Simulation summary

Within r2SCAN+SOC, Pd9In2Sb (P4/mmm, tetragonal) is found to have a density of electronic states g(E) within roughly 0.4 eV on either side of the Fermi level of 0.557 states/eV per atom. N substituting for S (site 2 of 2) in Ca2Y3S6 (C2/m) (1 in 18) was studied in HSE06, where its density of electronic states g(E) within roughly 0.4 eV on either side of the Fermi level equals 0.174 states/eV per atom.